Simulation summary

crystal; space group; method; maximum long-time d-shell magnetic moment in the paramagnetic phase [Bohr magnetons]; max. instantaneous d moment [Bohr magnetons]; mass enhancement m*/m
Ta5Nb; P-3m1; PBEsol+DMFT; 0.145; 1.732; 1.020
FeTi2Ga2; P4/mbm; PBEsol+DMFT; 0.894; 2.001; 1.961